1. CuAuSe [Cmcm, orthorhombic]: MACE-MPA-0 (machine-learned potential) ΔHf -0.06 eV/atom
2. MoPtSe2Te2 [P-3m1]: RPA@r2SCAN ΔHf -0.26 eV/atom